Calculated properties

crystal & case & functional & remark & ε(0/-1) − E$_{VBM}$, GaAs [eV] & (0/-1) charge transition level below the CBM of GaAs [eV] & 0/-1 CTL referenced to the VBM of amorphous Al$_{2}$O$_{3}$ [eV] & trap depth below the conduction band of amorphous Al$_{2}$O$_{3}$, 0/-1 transition [eV] & ε(-1/-2) − E$_{VBM}$, GaAs [eV] & (-1/-2) charge transition level below the CBM of GaAs [eV] \\
\hline
substitutional Ga on an As site near the Al$_{2}$O$_{3}$/GaAs(001) interface with As-terminated GaAs & 9.4 Å into the GaAs from interface 2, the lower As-terminated (001) face of GaAs against Al2O3, at a site bonded to 4 Ga & hybrid DFT (HSE06) & one site in one model; not converged with the cell's size; this method missed its lab check & 0.41 & 0.84 & 4.12 & 1.32 & 0.73 & 0.52 \\